{"compound": "Nb2Co7", "space_group": "Fmmm", "method": "r2SCAN", "net spin moment [μ_B/atom]": 1.09}
{"compound": "K4NbSb3O12", "space_group": "R-3m", "method": "HSE06", "calculated band-gap energy [eV]": 3.93}
{"compound": "Na2ZnGeO4", "space_group": "I-4", "method": "r2SCAN+rVV10", "bulk modulus K [GPa]": 70}
{"compound": "TlLuMg3S5", "space_group": "P2/m", "method": "r2SCAN+rVV10", "rigidity modulus [GPa]": 43, "E [GPa]": 105}
{"compound": "manganese(II) carbodiimide", "space_group": "R-3m", "method": "r2SCAN+rVV10", "density ρ [g/cm^3]": 3.51, "E_hull (compound itself excluded from the hull) [meV per atom]": 8, "cohesive energy per atom [eV per atom]": 5.53}
{"compound": "Cs3CrMn2As3", "space_group": "Cmme", "method": "r2SCAN", "highest magnetic moment on any atom [μ_B]": 4.07, "magnetization [T]": 0.00, "absolute DOS spin polarization at EF [%]": 0.0, "min(E_non-FM) − EFM [meV per magnetic atom]": -215.9}
{"compound": "Ca2MgN2", "space_group": "I4/mmm", "method": "r2SCAN", "formation energy per atom [eV per atom]": -0.80}
{"compound": "Ra2YTaO6", "space_group": "Fm-3m", "method": "PBEsol", "PBEsol orientation-averaged coefficient of linear thermal expansion α at 300 K in the full quasiharmonic approximation [10⁻⁶/K]": 7.4, "PBEsol thermal expansion mode cancellation ratio −α_neg/α_pos at 300 K [%]": 4}